Computed values

| Formula | Space group | Case | Theory | Remark | Result | expt. |
|---|---|---|---|---|---|---|
| monoclinic PdPtTe2Se2 | Pm | under uniaxial strain of +1.2% in the [010] direction | GGA-PBE | - | density of states within about 0.2 eV of the Fermi energy 0.415 states/eV per atom | - |
| fcc Ag | - | - | GGA-PBE | - | density of states within about 0.2 eV of the Fermi energy 0.262 states/eV per atom; avg. Fermi velocity vF 14.24 10⁵ m/s; G_VRH 29.01 GPa; E_Hill 78.84 GPa; single-crystal elastic constant C11 114.0 GPa; single-crystal elastic constant C12 82.75 GPa | shear modulus 28.6 GPa, Young's modulus 83 GPa (fcc), C11 122 GPa (cubic, single crystal, 298 K, adiabatic), C12 93.4 GPa (fcc, 298 K) |
| hexagonal WP | P-6m2 | +3% biaxial strain in (0001), no Poisson relaxation | GGA-PBEsol | - | density of states within about 0.2 eV of the Fermi energy 0.449 states/eV per atom; avg. Fermi velocity vF 6.016 10⁵ m/s; strain energy 39.77 meV per atom; ⟨σ∥⟩ (tension positive) 13.95 GPa | - |
| CsCl-type CoSi | - | +1.2% isotropic strain within the (111) plane | LDA | - | density of states within about 0.2 eV of the Fermi energy 0.877 states/eV per atom; avg. Fermi velocity vF 2.490 10⁵ m/s; DOS spin polarization near EF -53.60 %; highest spin magnetic moment among all atomic sites 0.472 μ_B; strain energy 2.929 meV per atom; ⟨σ∥⟩ (tension positive) 3.756 GPa | - |
| tetragonal Bi | P4/nmm | - | GGA-PBEsol | - | density of states within about 0.2 eV of the Fermi energy 0.564 states/eV per atom | - |
| hexagonal Rh3Ru7 | P-6m2 | shear strain of +4.5% between the [1-100] and [0001] directions | GGA-PBEsol | - | density of states within about 0.2 eV of the Fermi energy 0.973 states/eV per atom; strain energy 11.75 meV per atom; τ 6.042 GPa | - |
| hexagonal NbP | P63/mmc | initially wurtzite | GGA-PBEsol | doubtful: the k-mesh, or the interpolation on it, may be too coarse | density of states within about 0.2 eV of the Fermi energy 0.527 states/eV per atom; avg. Fermi velocity vF 3.360 10⁵ m/s | - |
| orthorhombic ordered Ta0.4Nb0.6C | Immm | - | GGA-PBE | - | density of states within about 0.2 eV of the Fermi energy 0.344 states/eV per atom | - |
| monoclinic PdTiZr2Si4 | Pm | +2.4% biaxial strain in (010), no Poisson relaxation | SCAN | - | density of states within about 0.2 eV of the Fermi energy 0.510 states/eV per atom | - |
| Sr2ZrRuO6 | C2/m | - | GGA-PBEsol | - | density of states within about 0.2 eV of the Fermi energy 0.274 states/eV per atom; DOS spin polarization near EF -97.67 %; highest spin magnetic moment among all atomic sites 1.084 μ_B | - |
| trigonal ordered Ge0.5Si2Sn0.5C2 | P3m1 | +1.5% isotropic strain within the (0001) plane | rev-vdW-DF2 | doubtful | density of states within about 0.2 eV of the Fermi energy 0.201 states/eV per atom | - |
| ZrWC | P3m1 | -1.5% biaxial strain in the (11-20) plane | MS2 | - | density of states within about 0.2 eV of the Fermi energy 0.468 states/eV per atom; avg. Fermi velocity vF 2.245 10⁵ m/s | - |
| TiNbC2 | P4/mmm | at 1.5 GPa | LDA | - | density of states within about 0.2 eV of the Fermi energy 0.325 states/eV per atom; avg. Fermi velocity vF 6.184 10⁵ m/s | - |
| orthorhombic Cu3AgTi4 | Amm2 | - | GGA-PBE | - | density of states within about 0.2 eV of the Fermi energy 0.633 states/eV per atom | - |
| orthorhombic WNbCN | Pmm2 | - | LDA | - | density of states within about 0.2 eV of the Fermi energy 0.121 states/eV per atom | - |
| orthorhombic W3ZrSi2Ge2 | Pmm2 | using the ZrTi3Si2Ge2 cell parameters | optB88-vdW | - | density of states within about 0.2 eV of the Fermi energy 0.705 states/eV per atom | - |
| orthorhombic ordered AlTe0.25Se0.25S0.5 | Fmm2 | - | GGA-PBEsol | - | density of states within about 0.2 eV of the Fermi energy 0.101 states/eV per atom | - |
| hexagonal AlNbTiC | P-6m2 | - | LAK | - | density of states within about 0.2 eV of the Fermi energy 0.315 states/eV per atom | - |
| hexagonal ordered Ru2Si0.5Ge0.5 | P-6m2 | using the Co4SiGe cell parameters | GGA-PBE | - | density of states within about 0.2 eV of the Fermi energy 1.084 states/eV per atom | - |
| Au2PdAg | F-43m | on the lattice of Au2NiAg | r²SCAN | - | density of states within about 0.2 eV of the Fermi energy 0.261 states/eV per atom; avg. Fermi velocity vF 10.15 10⁵ m/s | - |
| rhombohedral ordered In0.5Ga0.5Sb0.5As0.5 | R3m | - | GGA-PBE | - | density of states within about 0.2 eV of the Fermi energy 0.115 states/eV per atom | - |
| rhombohedral MoTaB2 | R-3m | - | rSCAN | - | density of states within about 0.2 eV of the Fermi energy 0.318 states/eV per atom; avg. Fermi velocity vF 5.340 10⁵ m/s | - |
| cubic NiTlCs2F6 | Fm-3m | at a pressure of 15 GPa | r²SCAN | - | density of states within about 0.2 eV of the Fermi energy 0.066 states/eV per atom; DOS spin polarization near EF -47.14 %; highest spin magnetic moment among all atomic sites 1.450 μ_B | - |
| CrNbS4 | P-6m2 | +1% biaxial strain in the (0001) plane, other dimensions held | GGA-PBE | doubtful | density of states within about 0.2 eV of the Fermi energy 0.518 states/eV per atom | - |
| RuCu3 | P-6m2 | - | GGA-PBEsol | - | density of states within about 0.2 eV of the Fermi energy 0.777 states/eV per atom; avg. Fermi velocity vF 4.423 10⁵ m/s | - |
| tetragonal PbBi2Ca | P4/mmm | under uniaxial strain of +0.5% in the [100] direction | LDA | - | density of states within about 0.2 eV of the Fermi energy 0.583 states/eV per atom; avg. Fermi velocity vF 6.842 10⁵ m/s; strain energy 0.003 meV per atom; σ (uniaxial, tension positive) 0.075 GPa | - |
| cubic GaMnNi2 | Fm-3m | - | GGA-PBEsol | - | density of states within about 0.2 eV of the Fermi energy 0.679 states/eV per atom; avg. Fermi velocity vF 4.213 10⁵ m/s; DOS spin polarization near EF -30.83 %; G_VRH 42.76 GPa; E_Hill 119.1 GPa; single-crystal elastic constant C11 190.4 GPa | C11 152 GPa (L2_1 austenite, single crystal, 300 K, near-stoichiometric, ultrasound) |
| hexagonal Co6WTa | P-6m2 | -3.6% biaxial strain in (11-20), no Poisson relaxation | GGA-PBEsol | - | density of states within about 0.2 eV of the Fermi energy 0.845 states/eV per atom; strain energy 75.72 meV per atom | - |
| RhPtAl2 | P4/mmm | -0.75% biaxial strain in the (001) plane | PW91 | - | density of states within about 0.2 eV of the Fermi energy 0.444 states/eV per atom; avg. Fermi velocity vF 5.446 10⁵ m/s; strain energy 1.609 meV per atom; ⟨σ∥⟩ (tension positive) -2.259 GPa | - |
| LaBiFe2O6 | R32 | spins ferromagnetic | WC | - | density of states within about 0.2 eV of the Fermi energy 0.547 states/eV per atom; DOS spin polarization near EF -57.38 %; highest spin magnetic moment among all atomic sites 2.487 μ_B | - |
| hexagonal CdRh | P63/mmc | - | r²SCAN | - | density of states within about 0.2 eV of the Fermi energy 0.660 states/eV per atom; avg. Fermi velocity vF 5.556 10⁵ m/s | - |
| tetragonal Sn2AgMg2 | I41/amd | +1.5% isotropic strain within the (100) plane | GGA-PBE | - | density of states within about 0.2 eV of the Fermi energy 0.416 states/eV per atom | - |